Calculated properties

AlH(CH3)* on Al/Ni-terminated NiAl(110) bearing 1.2 pre-adsorbed 1,4-diisopropyl-1,4-diazabutadiene (iPr-dad) molecules per nm², 1.64 nm² cell, iPr-dad: 1,4-diisopropyl-1,4-diazabutadiene | rev-vdW-DF2 | shortest Al–Ni bond length between adsorbate and surface 2.39 Å | shortest adsorbate-surface Al-Al bond length 2.78 Å | shortest H–Ni bond length between adsorbate and surface 1.55 Å | Al–C bond length in the adsorbate 1.98 Å | C–H bond length in the adsorbate 1.10 Å | Al–H bond length in the adsorbate 1.87 Å